Crystal, Case, Method, Remark, Result
α-cristobalite SiO2(101) with 4.9 single silanols per nm², "band of the O-H stretch of weakly hydrogen-bonded OH bonded to Si (the higher in wavenumber of 2 such; 2 modes per cell) at the reacting site before the step Sn-O-H* + HfCl4 → Sn-O-HfCl3* + HCl (earlier: SnCl4 binds at O-H and loses Cl as HCl, then H2O replaces the grafted group's Cl with OH, releasing HCl (three times)), 1.6 nm² cell", rev-vdW-DF2, -, average length of the stretching bonds 0.976 Å
β-Si3N4(0001) with surface densities of 6.0 nm⁻² for NH2 and 6.0 nm⁻² for NH, "band of the C-C stretch of CH bonded to two C and Ru (the lower in wavenumber of 2 such; one mode per cell) at the reacting site after the step N-H* + RuCp2 → N-Ru(C5H5)* + CpH, 1.5 nm² supercell", r²SCAN+rVV10, the product may have lower forms, average length of the stretching bonds 1.433 Å; Cartesian IFC between the bonded atoms in the bond direction 27.7 eV/Å²; relative contribution of the named vibration to the band 76 %
amorphous InGaZnO4 with 6.9 OH/nm², "band of the Si-O stretch of OH bonded to Ga and Si (one mode per cell) at the reacting site after the step O-SiH2(NHtBu)* + H2O → O-SiH2(OH)* + tBuNH2 (earlier: SiH2(NHtBu)2 binds at O-H and loses NHtBu as tBuNH2), 1.2 nm² supercell", r²SCAN+rVV10, "one small patch, and a learned potential made the glass; the product may have lower forms", average length of the stretching bonds 1.671 Å; Cartesian IFC between the bonded atoms in the bond direction 20.9 eV/Å²